Calculated properties

| crystal | space group | case | theory | remark | theoretical band gap E_g [eV] | observed |
|---|---|---|---|---|---|---|
| YBS₃ | C2/m, monoclinic | +2.25% (001) biaxial strain | vdW-DF2 | - | 1.53 | - |
| BaPdSn | P6₃/mmc, hexagonal | - | r²SCAN | - | 0.00 | - |
| La₄CS₂ | Cmmm, orthorhombic | - | HSE | - | 0.00 | - |
| ZrNi2Si2 | I4/mmm | +1.2% biaxial strain in the (001) plane | HSE | - | 0.00 | - |
| TiIrAgCu | F4̄3m, cubic | in the TiIrPdCu lattice | HSE | - | 0.00 | - |
| Ba₂Tl₂O₅ | Ima2, orthorhombic | -2.4% (001) biaxial strain | B1WC | - | 0.00 | - |
| HgZn₃Te₂S₂ | Cm, monoclinic | - | DSH | - | 1.40 | - |
| NbPt₃ | Pm3̄m, cubic | - | r2SCAN+D3(BJ)-ATM | - | 0.00 | - |
| Rb₂AsCl₅ | I4mm, tetragonal | - | TPSS | - | 3.43 | - |
| AlZrIn₆ | P4/mmm, tetragonal | - | HSE | - | 0.00 | - |
| L10 IrMn | P4/mmm | - | LDA | - | 0.00 | - |
| Hg5S2Se3 | I-4m2 | - | HISS | - | 0.33 | - |
| NiAs-type TiAs | - | pressure: 6 GPa | r2SCAN+rVV10 | - | 0.00 | - |
| AuCu3 | P63/mmc | on the lattice of PdCu3 | HSE | - | 0.00 | unstrained AuCu3 (Fm-3m): band gap 0 eV (a metal, no gap) |
| BaHfP₂O₈ | P3̄m1, trigonal | - | HSE12 | - | 6.84 | - |
| SnHfO₃ | P2₁/m, monoclinic | - | MS2 | - | 1.68 | - |
| CaAgSeCl | R3̄m, rhombohedral | (0001)-plane biaxial strain: +3%, cell clamped out of plane | HSE06+D3 | - | 2.58 | - |
| GaAlN₂ | P3m1, trigonal | pressure: 9 GPa | GGA-PBEsol | - | 3.15 | - |
| GaAl₂BP₄ | R3m, rhombohedral | -1.2% (0001) biaxial strain | HSE | - | 1.69 | - |
| lithium niobate-type MgTiO₃ | - | - | GW (G0W0 from HSE06) | - | 5.85 | MgTiO3 (R-3): band gap 3.7 eV (298 K) |
| wolframite NiWO₄ | - | +2% (001) biaxial strain | PBEsol0 | not the ground state | 4.33 | unstrained NiWO4 (wolframite, P2/c): band gap 2.97 eV |
| rhombohedral BaTiO₃ | - | pressure: 16 GPa | HSE | - | 3.44 | BaTiO3 (tetragonal, P4mm) at ambient pressure: band gap 3.3 eV |
| Co₇Al₂ | P3̄m1, trigonal | - | LDA | - | 0.00 | - |
| Ba2LiAuAs2 | P-6m2 | - | HSE | - | 0.00 | - |